DFT results

[DFT-PBEsol] orthorhombic ordered Cs0.5Rb2.5AuGe4 in Pmm2: mean distance from Cs to its 12 nearest neighbours = 3.796 Å
[DFT-PBEsol] monoclinic SnRbCsBr3I3 in C2: mean distance from Cs to its 12 nearest neighbours = 3.953 Å, mean distance from Rb to its 12 nearest neighbours = 3.953 Å